{"compound": "PtTe₅", "space_group": "P2/m", "method": "r2SCAN", "cell volume per atom [Å³/atom]": 30.1}
{"compound": "BaCaMo2O8", "space_group": "I-4", "method": "HSE06", "cell volume per atom [Å³/atom]": 15.0}
{"compound": "Ti₂Co₃Ir₂Pt", "space_group": "C2/m", "method": "SOGGA", "cell volume per atom [Å³/atom]": 12.7}
{"compound": "Zr₄MoGa₃", "space_group": "I4/mcm", "method": "r2SCAN", "cell volume per atom [Å³/atom]": 18.7}
{"compound": "ordered Sn₀.₂₅Ge₀.₇₅", "space_group": "Pmm2", "method": "PBEsol", "cell volume per atom [Å³/atom]": 25.6}
{"compound": "TaW₄Al₆", "space_group": "Amm2", "method": "PBEsol", "cell volume per atom [Å³/atom]": 15.2}
{"compound": "LiBaBiI₆", "space_group": "P312", "method": "r2SCAN", "cell volume per atom [Å³/atom]": 44.4}
{"compound": "Au₄Sn", "space_group": "I4/m", "method": "r2SCAN", "cell volume per atom [Å³/atom]": 18.6}